Simulation summary

formula; symmetry; method; result
CsOsC3O3Cl3; P21/c; r²SCAN with spin–orbit coupling; "valence-band spin-splitting energy 0.00 meV; k-linear spin-splitting coefficient of the valence band 0.00 eV Å; spin splitting of the conduction band 0.00 meV; conduction-band spin-splitting coefficient α 0.00 eV Å"
RbSO2Br; #59; r²SCAN with spin–orbit coupling; "valence-band spin-splitting energy 0.00 meV; k-linear spin-splitting coefficient of the valence band 0.00 eV Å; spin splitting of the conduction band 0.00 meV; conduction-band spin-splitting coefficient α 0.00 eV Å"
C7H8BBrO3; #2; r²SCAN with spin–orbit coupling; "valence-band spin-splitting energy 0.00 meV; k-linear spin-splitting coefficient of the valence band 0.00 eV Å; spin splitting of the conduction band 0.00 meV; conduction-band spin-splitting coefficient α 0.00 eV Å"
Sr2CaSnTe4; #10; r²SCAN with spin–orbit coupling; "valence-band spin-splitting energy 0.00 meV; k-linear spin-splitting coefficient of the valence band 0.00 eV Å; spin splitting of the conduction band 0.00 meV; conduction-band spin-splitting coefficient α 0.00 eV Å"
C12H12BiI3N2; #2; r²SCAN with spin–orbit coupling; "valence-band spin-splitting energy 0.00 meV; k-linear spin-splitting coefficient of the valence band 0.00 eV Å; spin splitting of the conduction band 0.00 meV; conduction-band spin-splitting coefficient α 0.00 eV Å"
BaCu2Te2Se6; #2; r²SCAN with spin–orbit coupling; "valence-band spin-splitting energy 0.00 meV; k-linear spin-splitting coefficient of the valence band 0.00 eV Å; spin splitting of the conduction band 0.00 meV; conduction-band spin-splitting coefficient α 0.00 eV Å"
YNbON2; #26; r²SCAN with spin–orbit coupling; "valence-band spin-splitting energy 2 meV; spin splitting of the conduction band 0.00 meV; conduction-band spin-splitting coefficient α 0.12 eV Å"
Ba3CeSe7; #44; r²SCAN with spin–orbit coupling; "valence-band spin-splitting energy 67 meV; spin splitting of the conduction band 82 meV"